crystal & space group & functional & ΔE_hull [meV/atom] & ρ [g/cm^3] \\
\hline
Li₄Cu₃CrO₈ & R3̄m & r2SCAN+U & 67 & 4.81 \\